{"compound": "YAG (Al₅Y₃O₁₂)", "space_group": "Ia-3d", "system": "Re at the Y position (Re(Y))", "method": "r2SCAN", "remark": "this charge state isn't settled", "QTAIM charge of the Re atom with the defect in the +1 charge state [e]": 2.14, "QTAIM charge of the Re atom with the defect in the 0 charge state [e]": 1.71}
{"compound": "cubic TiSrO₃", "space_group": "Pm-3m", "system": "Re at the Sr position (Re(Sr))", "method": "r2SCAN", "QTAIM charge of the Re atom with the defect in the +5 charge state [e]": 3.07, "QTAIM charge of the Re atom with the defect in the +4 charge state [e]": 2.80, "QTAIM charge of the Re atom with the defect in the +3 charge state [e]": 2.47, "QTAIM charge of the Re atom with the defect in the +1 charge state [e]": 1.86}